crystal & system & method & remark & result \\
\hline
hydroxylated monoclinic ZrO2(-111), with 4.5 bridging OH per nm², carrying the product of MoCl5 → MoCl4* + Cl* & reaction MoCl4* + H2 → MoHCl3* + HCl, lateral cell area: 1.33 nm² & r2SCAN+rVV10 & the precursor's own reaction is doubtful; the reference surface relaxed to a lower form & Mo–H bond length of the newly formed bond in the product 1.71 Å \\
OH-terminated α-cristobalite SiO$_2$(101), 4.9 single SiOH/nm² & reaction O-MoCl4* + Si2H6 → O-MoHCl3* + SiH2(SiH3)Cl (ligand swap with a co-reactant; following O-H* + MoCl5 → O-MoCl4* + HCl; the grafted Mo is bonded to one O of the surface), 1.63 nm² slab cell & r2SCAN+rVV10 & - & length of the newly formed Mo-H bond in the product 1.66 Å \\